r2SCAN run on Tm2Pt (Pnma) finished: real dielectric function ε1(633 nm) = 3.0, optical dielectric constant (imaginary part, 633 nm) = 18
r2SCAN run on V3Ru4Ge (Pmmm) finished: real dielectric function ε1(633 nm) = 12, optical dielectric constant (imaginary part, 633 nm) = 35
r2SCAN run on LaMgFeAl2 (P4/mmm) finished: real dielectric function ε1(633 nm) = 7.7, optical dielectric constant (imaginary part, 633 nm) = 16
r2SCAN run on CrRhAs (P-62m) finished: real dielectric function ε1(633 nm) = 5.5, optical dielectric constant (imaginary part, 633 nm) = 20
r2SCAN run on Sr2Pt2GaAl (Ibam) finished: real dielectric function ε1(633 nm) = -1.6, optical dielectric constant (imaginary part, 633 nm) = 10
r2SCAN run on YNiAs (P-6m2) finished: real dielectric function ε1(633 nm) = -2.5, optical dielectric constant (imaginary part, 633 nm) = 13
r2SCAN run on MgAu3In (P21/m) finished: real dielectric function ε1(633 nm) = -19, optical dielectric constant (imaginary part, 633 nm) = 17
r2SCAN run on MgRuGa2 (P21/c) finished: real dielectric function ε1(633 nm) = 5.2, optical dielectric constant (imaginary part, 633 nm) = 19
r2SCAN run on LaNiGa (Pnma) finished: real dielectric function ε1(633 nm) = 3.8, optical dielectric constant (imaginary part, 633 nm) = 22
r2SCAN run on SrCaAuSi3 (Fmmm) finished: real dielectric function ε1(633 nm) = 15, optical dielectric constant (imaginary part, 633 nm) = 13
r2SCAN run on Pt2InGa (Pmmn) finished: real dielectric function ε1(633 nm) = -2.2, optical dielectric constant (imaginary part, 633 nm) = 15
r2SCAN run on Ti4CrAl3 (P4/mmm) finished: real dielectric function ε1(633 nm) = 4.1, optical dielectric constant (imaginary part, 633 nm) = 23
r2SCAN run on Y2PdCuAl4 (Amm2) finished: real dielectric function ε1(633 nm) = -0.04, optical dielectric constant (imaginary part, 633 nm) = 22
r2SCAN run on BaAg3Ga2 (Cmcm) finished: real dielectric function ε1(633 nm) = -8.3, optical dielectric constant (imaginary part, 633 nm) = 16
r2SCAN run on Ta4W3Mn (P4/mmm) finished: real dielectric function ε1(633 nm) = -1.1, optical dielectric constant (imaginary part, 633 nm) = 19
r2SCAN run on Rh2ZnGa (P4/mmm) finished: real dielectric function ε1(633 nm) = 1.9, optical dielectric constant (imaginary part, 633 nm) = 17
r2SCAN run on SrCu2Ga2Al (Cmcm) finished: real dielectric function ε1(633 nm) = 0.84, optical dielectric constant (imaginary part, 633 nm) = 28
r2SCAN run on Li8Zn2Ge3 (R-3c) finished: real dielectric function ε1(633 nm) = 19, optical dielectric constant (imaginary part, 633 nm) = 8.9
r2SCAN run on Fe3Rh2Pd (P4/mmm) finished: real dielectric function ε1(633 nm) = 1.5, optical dielectric constant (imaginary part, 633 nm) = 24
r2SCAN run on Ni8GaSb2 (C2/m) finished: real dielectric function ε1(633 nm) = -6.4, optical dielectric constant (imaginary part, 633 nm) = 18
r2SCAN run on Ti5CO2N2 (R-3m) finished: real dielectric function ε1(633 nm) = -11, optical dielectric constant (imaginary part, 633 nm) = 5.7
r2SCAN run on Ca2Pd3Ga4 (Fmmm) finished: real dielectric function ε1(633 nm) = -12, optical dielectric constant (imaginary part, 633 nm) = 15
r2SCAN run on Ni3Al9Si (P63/mmc) finished: real dielectric function ε1(633 nm) = -20, optical dielectric constant (imaginary part, 633 nm) = 33
r2SCAN run on La3IrPt2Zn3 (P-62m) finished: real dielectric function ε1(633 nm) = -6.6, optical dielectric constant (imaginary part, 633 nm) = 12